Simulation summary

a-HfO2 (6.7 F/nm²), surface Hf atom (bonded to 5 F and O, and to Cl of the adsorbate; 1.7 Å below the adsorbate-free surface's top heavy atom) beside reacted SiCl4 (split into Cl3Si (on O) and Cl (on Hf)), coverage 0.84 per nm² | PBEsol ΔSCF on r2SCAN+rVV10 geometries (remark: its lab check passed, but had no case like this; one small patch, and a learned potential made the glass; the surface is metastable, as it has a lower form; other products may be lower; less sure for a transition metal in a compound) | Hf 4f7/2 binding energy shift relative to the substrate peak: 1.07 eV